Computed values

Cd$_2$LaCa in Fm$\bar{3}$m, No. 225, (110) facet, t$_{film}$ = 5.4 Å; r2SCAN meta-GGA (remark: doubtful: it includes the strain energy of another functional's geometry); γ$_{surf}$: 0.76 J/m2